Calculated properties

1. α-Al₂O₃, titanium atom occupying an aluminum lattice site, at the chemical potential limit most favorable to the defect: r2SCAN with HSE06 band edges formation energy (EF = Eg/2) 0.56 eV
2. dolomite-type B₂MgO₆Sn, aluminum atom occupying a tin lattice site, at the chemical potential limit most favorable to the defect: r2SCAN with HSE06 band edges (remark: further charges may be stable) formation energy (EF = Eg/2) 0.62 eV
3. Ca2BiF (P21/c), interstitial Ca, in the growth that favours it most: r2SCAN+rVV10 with HSE06 band edges (remark: further charges may be stable) formation energy (EF = Eg/2) 1.31 eV
4. Ca4SiN4 (P21/c), S on N's site, site 4e at 0.4 0.53 0.6, in the growth that favours it most: r2SCAN with HSE06 band edges (remark: further charges may be stable) formation energy (EF = Eg/2) 1.03 eV